{"formula": "NaKC2", "sg": "Pnma", "case": "(0 1 0) surface, slab thickness = 5.4 Å", "xc": "DFT (PBEsol)", "calculated smallest valence-to-conduction band gap at the same k-point [eV]": 3.217}
{"formula": "InSbGeTe4", "sg": "R3m", "xc": "HSE03", "calculated smallest valence-to-conduction band gap at the same k-point [eV]": 0.895}
{"formula": "VZn2AcN4", "sg": "I-42m", "case": "(1 0 0) surface, slab thickness = 10.7 Å", "xc": "HSE06 hybrid DFT", "calculated smallest valence-to-conduction band gap at the same k-point [eV]": 1.687}
{"formula": "BiCaBaBr", "sg": "R-3m", "case": "(10-11) surface, slab thickness = 13.5 Å", "xc": "HSE06 hybrid DFT", "calculated smallest valence-to-conduction band gap at the same k-point [eV]": 2.171}
{"formula": "K2RbI3", "sg": "Immm", "xc": "HSE06 hybrid DFT", "calculated smallest valence-to-conduction band gap at the same k-point [eV]": 4.835, "harmonic mean of the directional hole effective masses [m_e]": 1.143}
{"formula": "Ga2InBAs4", "sg": "Cm", "case": "(0 1 0) surface, slab thickness = 3.9 Å", "xc": "r2SCAN meta-GGA", "calculated smallest valence-to-conduction band gap at the same k-point [eV]": 1.889}
{"formula": "MnAgO4", "sg": "P2_1/c", "xc": "HSE12s", "calculated smallest valence-to-conduction band gap at the same k-point [eV]": 1.503}
{"formula": "YbBr2", "sg": "Pbcn", "case": "(1 1 0) surface, slab thickness = 10.1 Å", "xc": "HSE06 hybrid DFT", "remark": "doubtful", "calculated smallest valence-to-conduction band gap at the same k-point [eV]": 3.090}
{"formula": "CuCs5Sb2", "sg": "R-3m", "case": "(11-20) surface, slab thickness = 12.7 Å", "xc": "r2SCAN meta-GGA", "calculated smallest valence-to-conduction band gap at the same k-point [eV]": 0.615}
{"formula": "Sn6SSe5", "sg": "C2/m", "case": "(0 1 0) surface, slab thickness = 12.6 Å", "xc": "HISS", "calculated smallest valence-to-conduction band gap at the same k-point [eV]": 1.265}
{"formula": "Ag2HgSiSe4", "sg": "I-42m", "xc": "HSE06 hybrid DFT", "calculated smallest valence-to-conduction band gap at the same k-point [eV]": 0.989}
{"formula": "Rb2HOBr", "sg": "P2_1/m", "case": "(0 1 0) surface, slab thickness = 6.6 Å", "xc": "HSE06 hybrid DFT", "calculated smallest valence-to-conduction band gap at the same k-point [eV]": 4.185}